First-principles data

formula; space group; functional; result
Ti-Cu-Sn compound TiCuSn; P6₃mc; DFT-r2SCAN; "Ti-3d N(EF) per eV per Ti atom 0.96; Cu-3d N(EF) per eV per Cu atom 0.075; Sn-5s N(EF) per eV per Sn atom 0.004; Sn-5p N(EF) per eV per Sn atom 0.061"
Ti-Ni-Zn compound TiNi₁₄Zn; P4/mmm; DFT-r2SCAN; "Ti-3d N(EF) per eV per Ti atom 0.54; Ni-3d N(EF) per eV per Ni atom 1.08; Zn-3d N(EF) per eV per Zn atom 0.017"
vanadium telluride VTe₂; C2/m; r2SCAN+rVV10; "V-3d N(EF) per eV per V atom 0.84; Te-5s N(EF) per eV per Te atom 0.008; Te-5p N(EF) per eV per Te atom 0.27"
Sc-Co-Zn compound Sc₅CoZn₄; P4/mmm; DFT-r2SCAN; "Sc-3d N(EF) per eV per Sc atom 0.92; Co-3d N(EF) per eV per Co atom 0.18; Zn-3d N(EF) per eV per Zn atom 0.018"
cobalt gallium germanide Co₂GaGe; P4/mmm; DFT-r2SCAN; "Co-3d N(EF) per eV per Co atom 0.39; Ga-4s N(EF) per eV per Ga atom 0.073; Ga-4p N(EF) per eV per Ga atom 0.11; Ge-4s N(EF) per eV per Ge atom 0.061; Ge-4p N(EF) per eV per Ge atom 0.15"
calcium lutetium tin oxide Ca₂Lu₂Sn₂O; I4/mmm; DFT-r2SCAN; "Ca-3d N(EF) per eV per Ca atom 0.014; Lu-5d N(EF) per eV per Lu atom 0.094; Lu-4f N(EF) per eV per Lu atom 0.001; Sn-5s N(EF) per eV per Sn atom 0.002; Sn-5p N(EF) per eV per Sn atom 0.095; O-2p N(EF) per eV per O atom 0.010"
Zr-Pd-Cu-Al compound ZrPdCuAl; F4̄3m; DFT-r2SCAN; "Zr-4d N(EF) per eV per Zr atom 0.72; Pd-4d N(EF) per eV per Pd atom 0.17; Cu-3d N(EF) per eV per Cu atom 0.15; Al-3p N(EF) per eV per Al atom 0.29"
Au-Zn compound Au₆Zn; P4/mmm; DFT-r2SCAN; "Au-5d N(EF) per eV per Au atom 0.070; Zn-3d N(EF) per eV per Zn atom 0.005"
Ce-Ir-In compound CeIrIn; P6̄2m; DFT-r2SCAN; "Ce-5d N(EF) per eV per Ce atom 0.69; Ce-4f N(EF) per eV per Ce atom 2.02; Ir-5d N(EF) per eV per Ir atom 0.27; In-5s N(EF) per eV per In atom 0.030; In-5p N(EF) per eV per In atom 0.53"
Ca-Cu-Sn compound Ca₅Cu₂Sn; I4/mcm; DFT-r2SCAN; "Ca-3d N(EF) per eV per Ca atom 0.30; Cu-3d N(EF) per eV per Cu atom 0.034; Sn-5s N(EF) per eV per Sn atom 0.019; Sn-5p N(EF) per eV per Sn atom 0.49"
vanadium nickel phosphide VNi₂P₃; Pmc2₁; DFT-r2SCAN; "V-3d N(EF) per eV per V atom 0.93; Ni-3d N(EF) per eV per Ni atom 0.42; P-3p N(EF) per eV per P atom 0.22"
lanthanum nickel platinum antimonide La₂Ni₄PtSb₃; P4̄m2; DFT-r2SCAN; "La-5d N(EF) per eV per La atom 0.62; La-4f N(EF) per eV per La atom 0.10; Ni-3d N(EF) per eV per Ni atom 0.78; Pt-5d N(EF) per eV per Pt atom 0.60; Sb-5s N(EF) per eV per Sb atom 0.026; Sb-5p N(EF) per eV per Sb atom 0.39"
Yb-Co compound YbCo₃; R3̄m; DFT-r2SCAN; "Yb-5d N(EF) per eV per Yb atom 0.30; Yb-4f N(EF) per eV per Yb atom 1.39; Co-3d N(EF) per eV per Co atom 0.68"
La₄Te₂S₃; Cmce; r2SCAN+rVV10; "La-5d N(EF) per eV per La atom 0.41; La-4f N(EF) per eV per La atom 0.068; Te-5s N(EF) per eV per Te atom 0.006; Te-5p N(EF) per eV per Te atom 0.024; S-3p N(EF) per eV per S atom 0.020"
V-Ru-In compound V₅Ru₆In; Immm; DFT-r2SCAN; "V-3d N(EF) per eV per V atom 1.29; Ru-4d N(EF) per eV per Ru atom 0.54; In-5s N(EF) per eV per In atom 0.011; In-5p N(EF) per eV per In atom 0.12"
Sc₄SnSbN₂; P6̄m2; DFT-r2SCAN; "Sc-3d N(EF) per eV per Sc atom 0.79; Sn-5s N(EF) per eV per Sn atom 0.017; Sn-5p N(EF) per eV per Sn atom 0.17; Sb-5s N(EF) per eV per Sb atom 0.021; Sb-5p N(EF) per eV per Sb atom 0.48; N-2p N(EF) per eV per N atom 0.045"